First-principles data

crystal, space group, case, functional, remark, surface energy [J/m^2], experiment
(11-20)-oriented MoP surface, P-6m2, film 14.6 angstroms in thickness, SevenNet-l3i5 (machine-learned potential), -, 1.68, -
(110)-oriented full-Heusler SnCo2V surface, -, film 8.4 angstroms in thickness, DFT (PBEsol), -, 1.61, -
(100)-oriented Al3Hf2 surface, Fdd2, film 4.7 angstroms in thickness, DFT (PBEsol), -, 1.88, -
(001)-oriented B31 RhGe surface, -, film 6.5 angstroms in thickness, PET-OMat-S (machine-learned potential), -, 1.36, -
ThBiSe, P4/nmm, "(101) surface, 11.6 Å film", DFT (PBEsol), -, 0.56, -
VWSi4, Cmmm, "(010) surface, 15.6 Å film", PET-OMAD-S (machine-learned potential), -, 2.45, -
(010)-oriented ZrHfCo4Si4 surface, C2/m, film 3.7 angstroms in thickness, DFT (PBEsol), -, 2.65, -
(010)-oriented CuSrBaO3 surface, Imm2, film 6.0 angstroms in thickness, SevenNet-l3i5 (machine-learned potential), -, 0.82, -
Hf2ZrCN2, P-3m1, "(10-10) surface, 11.3 Å film", DFT (r2SCAN), doubtful: it includes the strain energy of another functional's geometry, 2.83, -
(001)-oriented Al6Co surface, C2/m, film 12.7 angstroms in thickness, DFT (PBE), -, 0.94, -
(001)-oriented NiPdGe surface, P4/nmm, film 6.3 angstroms in thickness, WC, doubtful: it includes the strain energy of another functional's geometry, 1.36, -
(10-10)-oriented NiAs-type PdSb surface, -, film 10.6 angstroms in thickness, DFT (PBEsol), -, 0.85, -
(001)-oriented rock-salt KCl surface, Fm-3m, film 12.5 angstroms in thickness, DFT (PBE), doubtful: it includes the strain energy of another functional's geometry, 0.16, "surface energy = 0.11 J/m² (single crystal, (001) face, 298 K, in air, cleavage)"
(100)-oriented NiVHfSi2 surface, I-4m2, film 5.6 angstroms in thickness, MACE-MPA-0 (machine-learned potential), -, 2.05, -
Mn3Ge, P63/mmc, "(0001) surface, 6.3 Å film", DFT (PBE), -, 1.83, -
(110)-oriented gamma-AlTi surface, -, film 11.9 angstroms in thickness, DFT (PBEsol), -, 1.81, -
(110)-oriented L21 Co2CrSi surface, -, film 3.9 angstroms in thickness, DFT (PBEsol), -, 2.44, -
(101)-oriented Ta2Si surface, I4/mcm, film 3.9 angstroms in thickness, PET-OMat-S (machine-learned potential), -, 2.40, -
(010)-oriented W6Ta surface, Fmmm, film 6.7 angstroms in thickness, SevenNet-0 (machine-learned potential), -, 3.70, -
(001)-oriented Ti5Te4 surface, I4/m, film 3.7 angstroms in thickness, DFT (PBE), -, 0.94, -
(10-10)-oriented NiAs-type CrSe surface, -, film 13.1 angstroms in thickness, DFT (PBE), not the ground state, 0.48, -
(100)-oriented α-PbO2-type SnO2 surface, Pbcn, film 7.2 angstroms in thickness, MACE-MPA-0 (machine-learned potential), -, 1.57, -
(010)-oriented MgSiP2 surface, Pna2_1, film 8.1 angstroms in thickness, DFT (PBEsol), -, 0.75, -
gamma-TiCu, P4/nmm, "(001) surface, 5.8 Å film", EAM (force field), -, 1.80, -
(001)-oriented NbTa2Si6 surface, C222, film 6.6 angstroms in thickness, rev-vdW-DF2, doubtful: it includes the strain energy of another functional's geometry, 2.65, -
(11-20)-oriented ordered HgS0.5Te0.5 surface, R3m, film 4.3 angstroms in thickness, PET-MAD-S 1.6 (machine-learned potential), -, 0.13, -
(010)-oriented PtTiSi2 surface, Pmn2_1, film 10.9 angstroms in thickness, DFT (PBE), doubtful: it includes the strain energy of another functional's geometry, 1.58, -
(010)-oriented W3Ge2Si4 surface, C2/m, film 4.6 angstroms in thickness, DFT (r2SCAN), doubtful: it includes the strain energy of another functional's geometry, 1.97, -
(11-20)-oriented AlInPAs surface, R3m, film 4.1 angstroms in thickness, DFT (PBE), doubtful: it includes the strain energy of another functional's geometry, 0.52, -
(111)-oriented fluorite-type CuAl2 surface, -, film 13.2 angstroms in thickness, MACE-MPA-0 (machine-learned potential), -, 1.14, -
(11-20)-oriented ordered Cd0.5Hg0.5Se surface, P3m1, film 8.8 angstroms in thickness, Stillinger-Weber (force field), -, 0.66, -
(10-10)-oriented PtNi surface, R-3m, film 4.6 angstroms in thickness, DFT (PBEsol), -, 2.29, -